bond cleavage in SiCl4* forming SiCl3* + Cl* on Si-terminated tetragonal MoSi2(112) after preadsorption of 8.1 Cl atoms nm⁻², cell cross-section 1.24 nm^2 by rev-vdW-DF2 (remark: the layer has a lower arrangement that the search missed; the saddle has no imaginary mode on a rigid slab; the surface itself rearranges; the layer rearranges into a higher form than its reference, and a lower one may exist; may include a further rebuilding of the surface; the saddle is mainly another motion than the bond's breaking) → r(Si···Cl) of the scissile bond in the transition structure 3.39 Å, total net Bader charge of the adsorbed species in the TS geometry -0.87 e, ZPE difference between transition state and initial state -0.03 eV
the reaction Si2Cl6* → SiCl2SiCl3* + Cl* on Si-terminated Mo3Si(110) precovered with 5.9 Br per nm², 1.35 nm² cell by rev-vdW-DF2 (remark: DFT didn't follow the whole path) → r(Si···Cl) of the scissile bond in the transition structure 2.32 Å, magnitude of the imaginary vibrational wavenumber at the saddle point, slab kept rigid 96 1/cm, total net Bader charge of the adsorbed species in the TS geometry -0.29 e, ZPE difference between transition state and initial state -0.02 eV